Simulation summary

the transition state of the gas-phase silylation CuI + Si2H6 → Cu(SiH3) + SiH3I, singlet path; ωB97X-D3(BJ); bond-breaking Cu···I distance 2.41 Å; Mayer bond order of the breaking Cu–I bond 0.81; r_Si–Si (bond being broken) 3.16 Å; Si-Si Mayer bond order (breaking bond) 0.16; incipient Cu–Si bond distance 2.28 Å; Mayer bond order of the developing copper–silicon bond 0.82
gas-phase oxidative addition Mo(CH2CHCH2)Cp(CO) + Si2H6 → Mo(CH2CHCH2)(SiH3)2Cp(CO); PBE0-D3(BJ)//ωB97X-D3(BJ) (remark: the same calculation in ωB97M-V missed its lab check on activation energies; part of the path wasn't followed, so the barrier may be higher); H(TS) − ΣH(isolated starting reactants) at 298 K for step 2 of 2 on the singlet path -132.6 kJ mol⁻¹
CaMgPd (Pnma), r2SCAN structure, axes b < a < c; PBEsol + Boltzmann transport with a constant mean free path (remark: not checked against measurements); Δρ_⊥/ρ_0 (orbital, averaged over three axes, Bλ = 100 T·nm) 3.2 %; Δρ_⊥/ρ_0 (orbital, averaged over three axes, Bλ = 1000 T·nm) 59 %; orbital Δρ_∥/ρ_0 averaged over three axes at Bℓ = 100 T·nm 1.6 %; orbital Δρ_∥/ρ_0 averaged over three axes at Bℓ = 1000 T·nm 24 %
NiSi2 (nickel disilicide) (#225), suspended (111)-oriented film, 0.62 nm in thickness,, atomic layers: 6, termination: Si on Ni (both surfaces), as-cut outer layer spacing: 0.78 Å, adsorbate: F (ordered, top surface), coverage: 8 atoms/nm²; RPBE on rescaled r²SCAN geometries; density of states at the Fermi energy per conductor atom 0.453 states/(eV atom)
the reaction Ni(PF3)4(g) + SiH3CH3(g) → NiSi(s) + 4 PF3(g) + H2(g) + CH4(g); optB88-vdW//rev-vdW-DF2 (remark: this method missed its lab check, putting depositions too far uphill); reaction energy (electronic) 0.62 eV; Gibbs reaction energy at 200 °C, all gases at 1 bar each -2.31 eV; Gibbs reaction energy at 300 °C, all gases at 1 bar each -2.86 eV; Gibbs reaction energy at 400 °C, all gases at 1 bar each -3.41 eV
glassy phosphosilicate network of composition Si32P4O74 with 0.125 P atoms per Si, one HF molecule, passing through a ring of 6 Si, 2 P and 8 O at one periodic cell's bottleneck, centred 2.18 Å from the nearest atom of the undisturbed structure, closest contact 1.66 Å between H of the gas and O of the glass; r²SCAN+rVV10 (remark: the glass is a bond-switching model); distance covered in the barrier-crossing hop 4.1 Å; maximum host-atom displacement between the endpoints of the migration step 0.2 Å; single-hop migration barrier from the shallower site (coarser settings) 0.28 eV; E_m of that single hop from its lower-energy site (coarser settings) 0.45 eV
breakdown of CCCCC already adsorbed on iridium (211) into CCCC* and adsorbed C; optB88-vdW//rev-vdW-DF2 (remark: not checked against measurements); reaction energy for separately adsorbed reactants and products -0.05 eV
bare (110)-oriented tungsten surface, surface W atom (bonded to 10 W, and to S of the adsorbate; level with the adsorbate-free surface's top heavy atom; one of 2 alike) beside intact adsorbed PhSH, adsorbed at a surface density of 0.88 × 10¹⁴ per cm²; r²SCAN on r²SCAN+rVV10 geometries (remark: at best metastable, as a reacted form is lower); W Bader charge (ground state) 0.16 e; final-state partial charge on W from Bader analysis, including the charge of the core hole -0.44 e; range (max − min) of W 4f7/2 shifts over like atoms in the initial-state approximation 0.19 eV